DFT results

reaction HCHO* → HCO* + H* on Ir(111) precovered with 1.9 hfac per nm², 1.61 nm² cell, hfac: hexafluoroacetylacetonate by r2SCAN+rVV10//rev-vdW-DF2 (remark: the same calculation in rev-vdW-DF2 missed its lab check on clean surfaces' barriers; the saddle is mainly another motion than the bond's breaking) → activation energy (Ea) relative to the adsorbed reactant state 0.20 eV, transition-state energy relative to the separately adsorbed products 0.82 eV